DFT results

r2SCAN+rVV10 predicts that the (100) face of NiRuHfSi2 [I-4m2, tetragonal] (5.7 Å film) has a density of states N(E) averaged over approximately EF ± 0.2 eV of 0.729 states/eV per atom.